Q: What does HSE06 give for an O vacancy with added F near the interface of amorphous SiO2 on amorphous InGaZnO4 (model 2) (0.5 Å into the amorphous SiO2 from interface 2) (remark: one site in one model; includes a wider rearrangement of the stack; not checked against measurements)?
A: The energy to release F to an interstitial site 5.4 Å into amorphous SiO2, Fermi level at the VBM of amorphous InGaZnO4 is 2.29 eV, the F dissociation energy to interstitial F 5.4 Å into a-SiO2, EF at mid-gap of a-InGaZnO4 is 3.60 eV and the binding energy (positive if bound) relative to interstitial F 5.4 Å into the amorphous SiO2, Fermi level at the CBM of amorphous InGaZnO4 is 4.26 eV.